With harmonic transition-state theory on RPBE//rev-vdW-DF2, we obtain for the elementary step NH3* + Cl* ⟶ NH2* + HCl* on Cl-precovered Mo(110) at 5.3 Cl per nm² (surface cell area 1.12 nm²) (remark: the layer rearranges into a higher form than its reference, and a lower one may exist; a lower minimum lies just before the saddle) a base-10 logarithm of the per-site forward rate constant in s⁻¹ at 200 °C and unit coverages of -1.5, a base-10 logarithm of the per-site forward rate constant in s⁻¹ at 300 °C and unit coverages of 1.0 and a base-10 logarithm of the per-site forward rate constant in s⁻¹ at 400 °C and unit coverages of 2.7.

With harmonic transition-state theory on rev-vdW-DF2, we obtain for the Langmuir–Hinshelwood step cyclo[C(CHCH)CHCHCHCHCH](a) + O(a) → cyclo[C(CHC)CHCHCHCHCH](a) + OH(a) over Ru(10-15) (remark: this method missed its lab check on barriers) a base-10 logarithm of the per-site forward rate constant in s⁻¹ at 200 °C and unit coverages of 0.9, a base-10 logarithm of the per-site forward rate constant in s⁻¹ at 300 °C and unit coverages of 3.0, a base-10 logarithm of the per-site forward rate constant in s⁻¹ at 400 °C and unit coverages of 4.5 and a common logarithm of the rate constant of the back reaction in s⁻¹ per site, at 300 °C and unit coverages of 1.4.

Calculations on the dissociation of adsorbed HCOO into adsorbed CO2 and H on F-precovered Rh(111) (11.9 F atoms per nm²) (surface cell area 1.01 nm²) with harmonic transition-state theory on optB88-vdW//rev-vdW-DF2 (remark: the same calculation in rev-vdW-DF2 missed its lab check on clean surfaces' barriers; the barrier may be too high, as the path starts above the reactants' lowest state; the saddle is mainly another motion than the bond's breaking) yield a log10(k_1/s⁻¹), forward step, T = 200 °C of 2.7, a log10(k_1/s⁻¹), forward step, T = 300 °C of 4.5, a log10(k_1/s⁻¹), forward step, T = 400 °C of 5.9 and a common logarithm of the rate constant of the back reaction in s⁻¹ per site, at 300 °C and unit coverages of -1.7.